Ga2ZnIr2Co2Fe [P-4m2] by MACE-MPA-0 (machine-learned potential) => E − E(P4mm ordering) -10.05 meV atom⁻¹
CF3I [Cmce], at 1 GPa by LDA => electron effective mass m* 5.81 m₀
Ca2SeF2 [P-3m1], on the lattice of Ca2SF2 by DSH => calculated direct band gap 5.205 eV
BaCo3Cu2 [P6/mmm] by HSE06 => elastic constant C13 35.47 GPa, elastic constant C33 132.7 GPa, elastic constant C44 26.76 GPa, highest spin magnetic moment among all atomic sites 1.908 Bohr magnetons, Poisson's ratio (Hill) 0.303, longitudinal wave velocity of the polycrystalline aggregate 3.828 km s⁻¹
rhombohedral BFO, strained +3.6% in shear between [0001] and [11-20] by r2SCAN+rVV10 => electron effective mass m* 3.12 m₀
ordered AlP0.5As0.5 [P-3m1] by PBEsol+D3(BJ) (remark: doubtful: it includes the strain energy of another functional's geometry) => E_form -0.33 eV atom⁻¹
Bi4Pt4Ti3 [I-42m], (100)-plane biaxial strain: +2%, cell clamped out of plane by evGW0@r2SCAN => calculated direct band gap 0.956 eV
ZnIr2Sc4 [R-3m] by PET-OMat-S (machine-learned potential) => lowest optical-branch frequency at the BZ center (negative for an imaginary mode) 75.52 cm-1